single gas-phase pair of neutral Rb atoms, lowest electronic state found, classical scattering, repulsive part of the potential, vs. center-of-mass energy; scalar-relativistic MP2 (remark: not checked against measurements); momentum-transport cross section for collisions at 100 eV 5.42 Å²; momentum-transport cross section for collisions at 300 eV 3.11 Å²; momentum-transport cross section for collisions at 1000 eV 1.56 Å²; momentum-transport cross section for collisions at 3000 eV 0.814 Å²
Si–Si oxidation by HO2⁻(aq) in silicon modeled as the Si(SiH3)2(OH)-SiH3 cluster, explicit solvation by 3 extra waters, 1 molar etchant, oxidation in more than one elementary step; ωB97M-V/SMD//B3LYP-D4 (remark: this method missed its lab check); ΔE‡_elec(gas) contribution to ΔG‡ (25 °C) 15.5 kJ mol⁻¹; solvation contribution to the Gibbs free energy of activation (implicit solvent, 25 °C) 8.7 kJ mol⁻¹; vibrational zero-point term in the activation Gibbs energy at T = 25 °C 1.0 kJ mol⁻¹; finite-temperature enthalpy correction to the Gibbs free energy barrier (without ZPVE) at 25 °C -2.8 kJ mol⁻¹; entropic contribution (−TΔS‡) to the Gibbs free energy of activation at 25 °C 8.2 kJ mol⁻¹
diffusion of the interstitial C along the Σ5 (210)[001] symmetric tilt grain boundary in L12 Al3Sc; r2SCAN meta-GGA (remark: not checked against measurements); [001] migration barrier 1.07 eV; [1-20] migration barrier 1.32 eV; excess migration barrier over bulk for the easiest direction -0.91 eV; migration barrier in the easiest direction minus the bulk's, plus the segregation energy -1.30 eV
Sb_3 supported on bare W2N(001) with the tetragonal β-Mo2N structure, most stable isomer not lying flat on the surface; DFT (PBEsol) (remark: the surface is metastable, as it has a lower form); minimum Sb–Sb distance within the cluster 2.74 Å; shortest distance to a surface W atom 2.80 Å; cluster charge by Bader (QTAIM) partitioning -0.34 e; total Hirshfeld spin moment of the cluster 0.3 μB; metal–support adhesion energy of the whole cluster, with the free cluster held in its adsorbed shape (positive if bound) 4.20 eV
amorphous-phase InGaZnO4, O atom (bonded to 2 In and 1 Ga; 3.37 Å from the defect) at interstitial H (charge -1; as a hydroxyl; nearest metals Ga at 2.7 Å, In at 2.8 Å, In at 2.8 Å, Zn at 2.9 Å and In at 2.9 Å); r2SCAN meta-GGA (remark: not checked against measurements; a learned potential made the glass; it may ionize in a larger cell; metals trap two of the electrons, and in HSE06 such forms are almost never as stable as charge +1; without the cell's charged background, about 0.2 eV higher per unit of positive charge; with the core hole its sign may differ); initial-state O 1s core-level shift (CLS) from the mean O binding energy in the defect-free film 0.57 eV; initial-state oxygen 1s core-electron binding energy minus that of the same atom without the defect -0.01 eV
α-cristobalite SiO2(101) with 4.9 F per nm², etch step (*O)SiF3 + HF(g) + HF(g) → *OH + HF(g) + SiF4(g) (HF breaking the last Si-O back bond, with a second HF as the proton's relay; once the site has reacted with 2 HF), 1.63 nm² cell; HSE06-D3(BJ)//r2SCAN+rVV10 (remark: r2SCAN+rVV10 missed its lab check on barriers); ETS (relative to separated reactants) 0.54 eV; reverse activation barrier with respect to the adsorbed final state 1.18 eV
B-doped wurtzite Al0.67Sc0.33N with B on 16.7% of cation sites, (0001) film, εxx = εyy = -3%, single SQS cell (Al24Sc16B8N48), single ferroelectric domain; r2SCAN+rVV10; piezoelectric tensor component e33 at fixed internal coordinates -0.60 C/m²; internal-strain contribution to the piezoelectric constant e33 1.96 C/m²; clamped-ion elastic constant C33 419 GPa
gallium–scandium co-doped tetragonal Hf0.5Zr0.5O2 (P42/nmc), on 6.25% and 6.25% of cation sites respectively, with 3.12% of O sites vacant as compensation, zero external stress, random alloy modelled by one Hf14Zr14Ga2Sc2O62 SQS; HSE06 on r2SCAN+rVV10 geometries (remark: not checked against measurements); calculated electronic band gap (counting any defect levels) 5.64 eV
dissociation of adsorbed CHCHO into adsorbed C2H2 and O on Co(0001); optB88-vdW//rev-vdW-DF2 (remark: not checked against measurements); reaction energy for separately adsorbed reactants and products -1.00 eV
wz-GaN:Li,Si with 12.5% Li and 25% Si as percentages of all cation sites, fully relaxed, single Ga30Si12Li6N48 SQS, single domain; r2SCAN meta-GGA (remark: not checked against measurements); C11 337 GPa; C12 115 GPa; C13 87 GPa; C33 371 GPa; C44 97 GPa
polar orthorhombic (Pca21) HfO2, clamped to the polar phase's (001) plane at +1% biaxial strain, in its own lowest orientation; DFT-LDA (remark: not checked against measurements); shortest lattice parameter of the pseudocubic cell 4.947 Å; middle pseudocubic lattice parameter 5.027 Å; longest edge of the pseudocubic cell 5.234 Å
an isolated pair of neutral Nb and Ir atoms, lowest electronic state found, spin-unrestricted; scalar-relativistic CCSD(T) (remark: less sure, as one determinant describes the pair poorly; unlike r2SCAN's); excess of α over β electrons at an interatomic distance of 2 Å 0.00
surface reaction Al(C2H5)F_ads → Al(C2H5)_ads + F_ads on NiAl(110), Al/Ni termination; optB88-vdW//rev-vdW-DF2 (remark: this method puts whole depositions too far uphill); reaction energy for separately adsorbed reactants and products 0.80 eV
amorphous In-Ga-Zn oxide (In:Ga:Zn = 10:1:1), O atom (bonded to 3 In and 1 Zn; 2.46 Å from the defect) at an O vacancy (charge 0; the missing O was bonded to 3 In; nearest metals In at 1.4 Å, In at 2.1 Å, In at 2.2 Å, In at 3.2 Å and In at 3.6 Å); LAK on r2SCAN geometries (remark: such values missed their lab check; a learned potential made the glass); ¹⁷O C_Q 1.55 MHz
antipolar orthorhombic (Pbca) Hf0.5Zr0.5O2 with Si on 6.25% of the cation sites, clamped to the polar phase's (001) plane at +1% biaxial strain, in its own lowest orientation, one quasi-random Hf15Zr15Si2O64 cell; DFT-LDA (remark: not checked against measurements); shortest lattice parameter of the pseudocubic cell 4.898 Å; middle pseudocubic lattice parameter 5.029 Å; longest edge of the pseudocubic cell 5.279 Å
BN on Mo(110); RPBE//rev-vdW-DF2 (remark: the same calculation in rev-vdW-DF2 missed its lab check); E_f [BH3(g)/NH3(g)/H2(g) reference] -1.76 eV